monoclinic RuRhCr2P4 (Pm)
functional: r²SCAN
remark: not the ground state; doubtful: it relaxed to a cell whose proportions differ from the given one's by over 8%
volume: 13.6 Å³ per atom

monoclinic TiCu7Au2 (C2/m)
functional: MACE-MPA-0 (machine-learned potential)
volume: 13.7 Å³ per atom

tetragonal ordered Cd0.2Hg0.8Se (I-4)
functional: Stillinger-Weber (force field)
volume: 28.1 Å³ per atom

Fe2HfF8 (I-42m)
functional: PET-OMat-S (machine-learned potential)
volume: 12.2 Å³ per atom

monoclinic Cd2Zn4S2Te3Se (Cm)
functional: GGA-PBEsol
volume: 25.7 Å³ per atom

monoclinic AlGaPSb (Pm)
functional: PBEsol+D3(BJ)
volume: 23.6 Å³ per atom

rhombohedral CrI3
functional: CHGNet 0.3.0+D3(BJ) (machine-learned potential)
volume: 33.1 Å³ per atom

Ag8In (I4/mmm)
functional: r²SCAN
volume: 17.7 Å³ per atom

Ca5RhPd4 (P4/mmm)
functional: SevenNet-l3i5 (machine-learned potential)
volume: 21.6 Å³ per atom

monoclinic Fe2Ir (C2/m)
functional: r2SCAN+rVV10
volume: 12.7 Å³ per atom

orthorhombic Co2Ge (Pnma)
functional: SevenNet-l3i5 (machine-learned potential)
volume: 11.6 Å³ per atom

tetragonal TiNb2Ga4 (I4/mmm)
functional: MACE-MPA-0 (machine-learned potential)
volume: 16.5 Å³ per atom

monoclinic MgHg2ZnTe4 (Cm)
functional: PET-MAD-S 1.6 (machine-learned potential)
volume: 33.3 Å³ per atom

monoclinic BaScAuSe3 (P21/m)
functional: PET-MAD-S 1.6 (machine-learned potential)
volume: 26.0 Å³ per atom

LaYSi2 (Amm2)
functional: r2SCAN+D3(BJ)
volume: 23.5 Å³ per atom

2H-YCuO2
functional: r²SCAN
volume: 15.3 Å³ per atom

rhombohedral CuCoS2 (R-3m)
functional: GGA-PBEsol
volume: 15.5 Å³ per atom

tetragonal MgSc3Au2 (P4/mmm)
functional: r²SCAN
volume: 20.6 Å³ per atom

tetragonal Sc2Cu2Zn (P4/mbm)
functional: GGA-PBEsol
volume: 16.4 Å³ per atom

orthorhombic BaAl2S2Se2 (Cccm)
functional: r²SCAN
volume: 27.6 Å³ per atom

trigonal SrSn2Te3 (P-3m1)
functional: r²SCAN
volume: 34.5 Å³ per atom

monoclinic Y6AsBi2Sb3 (C2)
functional: GGA-PBEsol
volume: 28.3 Å³ per atom

monoclinic Ti2V3C4 (C2/m)
functional: GGA-PBEsol
volume: 10.0 Å³ per atom

Fe4GaSn2Ge (I4mm)
functional: r²SCAN
volume: 13.2 Å³ per atom